| Formula | Case | Theory | Remark | Result |
|---|---|---|---|---|
| gas-phase dissociative ionization e⁻ + Mo(NtBu)2Me → Mo(NtBu)Me⁺ + NtBu + 2 e⁻ | - | B2GP-PLYP-D3(BJ)//ωB97X-D3(BJ) | not checked against measurements; spin-contaminated | 0 K thermochemical limit for the reaction 11.62 eV |
| the aqueous cleavage of the Si-Si bond of SiH(SiH3)2-SiH3 (a cluster model of silicon) by HF2⁻ with NH4⁺ | 3 further explicit waters, etchant at 1 mol/L, its parts already together, associative path | ωB97M-V/C-PCM//B3LYP-D4 | this method missed its lab check | ΔG(separated reactants → reactant complex) at 25 °C 35.4 kJ mol⁻¹; Gibbs free energy change at 25 °C from the separated reactants to transition state 1 (Si-F bond-forming step) 91.4 kJ mol⁻¹; Gibbs free energy change for forming the intermediate adduct from the separated reactants at 25 °C 78.5 kJ mol⁻¹; Gibbs free energy of TS2 (Si–Si cleavage with 2 H transfers) relative to the separated reactants at 25 °C 131.5 kJ mol⁻¹; product-complex free energy at 25 °C, referenced to the free reactants -42.0 kJ mol⁻¹ |
| the reaction Mo(NH3)Cl* → Mo(NH3)* + Cl* on Mo/N-terminated β-Mo2N(001) | - | RPBE//rev-vdW-DF2 | this method puts whole depositions too far uphill | ΔrE for separately adsorbed species 0.29 eV |
| a-SiO2 with a surface OH coverage of 4.1 per nm² | MoO2Cl2 adsorbed on a full inhibitor layer of (dimethylamino)trimethylsilane (bound by SiMe3(NMe2) + H* → SiC3H9* + C2H7N; 2.8 per nm²), less one molecule per cell,, A = 1.45 nm², P = 10 Pa | transition-state theory on optB88-vdW//r2SCAN+rVV10 | not checked against measurements; one patch of a glass that a learned potential made; the slab has a lower form; with estimated vibrations | log10 of the equilibrium site occupancy (fraction of sites) by the intact molecule at 400 °C, neglecting reactions -9.1 |
| RhAl(110) slab with Al/Rh termination carrying adsorbed Al(acac)I2 | acac: acetylacetonate | optB88-vdW//rev-vdW-DF2 | the same calculation in rev-vdW-DF2 missed its lab check; an adsorbate has partly split; some starts fell apart, so it may be short-lived | ΔE_ads (negative for stable adsorption) -2.99 eV; formation energy (reference states: Al(s), CH4(g), H2O(g), HI(g), H2(g)) -1.98 eV |
| surface reaction CH3Cl* → CH3* + Cl* on the Si-terminated MnP-type RhSi(011) surface (axes b < a < c) | - | harmonic transition-state theory on RPBE//rev-vdW-DF2 | - | log10 of the rate constant of the forward reaction in s⁻¹ at 200 °C 3.6; log10 of the rate constant of the forward reaction in s⁻¹ at 300 °C 5.1; log10 of the rate constant of the forward reaction in s⁻¹ at 400 °C 6.1; common logarithm of the rate constant of the back reaction in s⁻¹ per site, at 300 °C and unit coverages -11.9; log10 of the probability of reaction per surface impingement from the gas at 300 °C -10.6 |
| gas-phase dissociative electron attachment e⁻ + BMe2(NMe2) → BMe(NMe2)⁻ + CH3 | - | r2SCAN-D4//ωB97X-D3(BJ) | not checked against measurements | 0 K thermochemical limit for the reaction 4.25 eV |
| wurtzite AlN containing 4.17 at.% boron relative to total cations | biaxially strained (-2%) (0001) film, single Al46B2N48 SQS, coherent polarization reversal through the layered hexagonal phase | HSE06 on r2SCAN+rVV10 geometries | not checked against measurements | energy barrier for polarization reversal 569.4 meV per formula unit |